formula, space group, theory, result, measured
rhombohedral LiHoSe2, #166, r²SCAN+rVV10, mass per unit volume 6.07 g/cc; formation energy with respect to competing phases -66 meV atom⁻¹, -
rhombohedral La3Au3BiSb3, #160, HSE06, mass per unit volume 9.09 g/cc; formation energy with respect to competing phases 144 meV atom⁻¹, -
monoclinic InI3, #14, r²SCAN, mass per unit volume 4.34 g/cc; formation energy with respect to competing phases 12 meV atom⁻¹; atomisation energy per atom 2.16 eV per atom, "density = 4.69 g/cm³ (monoclinic, 298 K), cohesive energy = 2.06 eV per atom (heats of formation)"
tetragonal Li2CdZnBi2, #115, r²SCAN+rVV10, mass per unit volume 6.87 g/cc; formation energy with respect to competing phases 22 meV atom⁻¹; atomisation energy per atom 2.18 eV per atom; total DOS at the Fermi energy 0.00 per eV per atom, -
hexagonal Th2SiH2S, #187, r²SCAN, mass per unit volume 7.95 g/cc; formation energy with respect to competing phases 13 meV atom⁻¹; atomisation energy per atom 5.13 eV per atom; total DOS at the Fermi energy 0.01 per eV per atom, -
orthorhombic BiTe2S, #63, r²SCAN+rVV10, mass per unit volume 7.37 g/cc; formation energy with respect to competing phases 150 meV atom⁻¹; atomisation energy per atom 2.76 eV per atom; total DOS at the Fermi energy 0.29 per eV per atom, -
cubic CaAu, #221, r²SCAN, mass per unit volume 8.42 g/cc; formation energy with respect to competing phases 37 meV atom⁻¹; atomisation energy per atom 3.56 eV per atom; total DOS at the Fermi energy 0.70 per eV per atom, -
PbBi3, R-3m, r²SCAN+D4, mass per unit volume 10.15 g/cc; formation energy with respect to competing phases 46 meV atom⁻¹; total DOS at the Fermi energy 0.57 per eV per atom, -
trigonal HgSe, #164, rev-vdW-DF2, mass per unit volume 7.92 g/cc; formation energy with respect to competing phases 117 meV atom⁻¹; total DOS at the Fermi energy 0.05 per eV per atom, "HgSe (cubic, F-43m): density = 8.21 g/cm³ (298 K)"
rhombohedral Fe2Al2SiTe2, #166, r²SCAN, mass per unit volume 5.18 g/cc; formation energy with respect to competing phases 123 meV atom⁻¹; atomisation energy per atom 3.96 eV per atom; total DOS at the Fermi energy 0.22 per eV per atom, -
monoclinic MoHS, #6, r²SCAN, mass per unit volume 4.65 g/cc; atomisation energy per atom 3.86 eV per atom; total DOS at the Fermi energy 0.357 per eV per atom, -
ScSiS, P3m1, PBEsol, mass per unit volume 3.22 g/cc; formation energy with respect to competing phases 71 meV atom⁻¹; total DOS at the Fermi energy 0.33 per eV per atom, -
rhombohedral Ca2Sc2N3, #166, r²SCAN, mass per unit volume 3.19 g/cc; formation energy with respect to competing phases 83 meV atom⁻¹; atomisation energy per atom 5.34 eV per atom; total DOS at the Fermi energy 0.09 per eV per atom, -
tetragonal KBiTi2O6, #99, r²SCAN, mass per unit volume 5.74 g/cc; formation energy with respect to competing phases 24 meV atom⁻¹; atomisation energy per atom 5.61 eV per atom, "K0.5Bi0.5TiO3 (alloy, tetragonal, P4mm): density = 5.77 g/cm³ (ceramic, 298 K, X-ray density, powder XRD Rietveld)"
rhombohedral ZrNbN2, #166, r²SCAN, mass per unit volume 7.75 g/cc; formation energy with respect to competing phases 108 meV atom⁻¹; atomisation energy per atom 6.95 eV per atom; total DOS at the Fermi energy 0.35 per eV per atom, -
orthorhombic Cr5O12, #60, r²SCAN+U, mass per unit volume 3.71 g/cc; formation energy with respect to competing phases 15 meV atom⁻¹, -
rhombohedral MgWMo2N6, #160, r²SCAN, mass per unit volume 8.42 g/cc; formation energy with respect to competing phases 34 meV atom⁻¹; atomisation energy per atom 5.63 eV per atom, -
tetragonal Zn4Sb2Te3, #141, r²SCAN+rVV10, mass per unit volume 5.69 g/cc; atomisation energy per atom 2.56 eV per atom; total DOS at the Fermi energy 0.015 per eV per atom, -
cubic Sc2NiCu, #225, r²SCAN, mass per unit volume 5.42 g/cc; formation energy with respect to competing phases 5 meV atom⁻¹; atomisation energy per atom 4.50 eV per atom; total DOS at the Fermi energy 0.72 per eV per atom, -
Th2Si, I4/mcm, r²SCAN, mass per unit volume 9.99 g/cc; formation energy with respect to competing phases 15 meV atom⁻¹; atomisation energy per atom 6.07 eV per atom; total DOS at the Fermi energy 0.58 per eV per atom, -
tetragonal Mn2Fe2Al2Si5, #116, r²SCAN, mass per unit volume 5.22 g/cc; formation energy with respect to competing phases 92 meV atom⁻¹; atomisation energy per atom 4.43 eV per atom, -
rhombohedral LuCuZn2Te4, #160, r²SCAN+rVV10, mass per unit volume 6.64 g/cc; formation energy with respect to competing phases 25 meV atom⁻¹; atomisation energy per atom 3.50 eV per atom, -
trigonal Ga9ON7, #156, r²SCAN, mass per unit volume 5.96 g/cc; formation energy with respect to competing phases 152 meV atom⁻¹; atomisation energy per atom 4.24 eV per atom; total DOS at the Fermi energy 0.10 per eV per atom, -
YGaH, Cmcm, r²SCAN, mass per unit volume 5.58 g/cc; formation energy with respect to competing phases 40 meV atom⁻¹; atomisation energy per atom 3.84 eV per atom; total DOS at the Fermi energy 0.32 per eV per atom, -